Computed values

| compound | space group | system | functional | remark | result |
|---|---|---|---|---|---|
| Ta2W4CN5 | P3m1 | - | r2SCAN | - | DOS within ~0.4 eV of E_F 0.323 states/eV per atom |
| Y8GaP3Se4 | R-3m | neutral Se-on-P antisite, 32-atom cell | vdW-DF3-opt2 | - | DOS within ~0.4 eV of E_F 0.332 states/eV per atom |
| Ba2PdCuAl6 | R-3m | neutral Al-site vacancy, 40-atom simulation cell | r2SCAN | - | DOS within ~0.4 eV of E_F 0.313 states/eV per atom |
| ZrTiTe4 | P2/m | vanadium at the Zr position, site fraction 1/4 | r2SCAN | - | DOS within ~0.4 eV of E_F 0.376 states/eV per atom; spin polarization near the Fermi level 29.09 %; total magnetic moment per cell 2.287 Bohr magnetons; largest local spin magnetic moment μ_spin 2.125 Bohr magnetons |
| TiVMoCo | P4mm | Al substituting for Co, 1 in 8 | PBEsol | - | DOS within ~0.4 eV of E_F 0.979 states/eV per atom; spin polarization near the Fermi level 3.76 %; total magnetic moment per cell 1.84 Bohr magnetons; largest local spin magnetic moment μ_spin 0.612 Bohr magnetons |
| ZrRhAl2 | P4/mmm | neutral Al-site vacancy, 32-atom simulation cell | HSE06 | - | DOS within ~0.4 eV of E_F 0.473 states/eV per atom |
| Fe5Sb3As | Imm2 | - | PBEsol | - | DOS within ~0.4 eV of E_F 0.878 states/eV per atom; spin polarization near the Fermi level -33.68 %; largest local spin magnetic moment μ_spin 2.115 Bohr magnetons; excess enthalpy over a mechanical mixture of Imm2 Fe5Sb4 and Imm2 Fe5As4 20.51 meV atom⁻¹ |
| ScRh2Pt2In3 | Cm | - | HSEsol | doubtful: the cells may differ in a second way, such as a distortion that only some of them made, so their differences needn't come from the stated change | DOS within ~0.4 eV of E_F 0.277 states/eV per atom |
| Ti3VC3N | Cm | - | LDA | - | DOS within ~0.4 eV of E_F 0.341 states/eV per atom |
| Ba2IrO4 | I4/mmm | - | TM | - | DOS within ~0.4 eV of E_F 0.482 states/eV per atom |
| TaB2 | P-3m1 | Cu at the Ta position, site fraction 1/18 | HSE06 | - | DOS within ~0.4 eV of E_F 0.243 states/eV per atom |
| YAgAl | P31m | neutral Y-site vacancy, 54-atom simulation cell | r2SCAN | - | DOS within ~0.4 eV of E_F 0.540 states/eV per atom |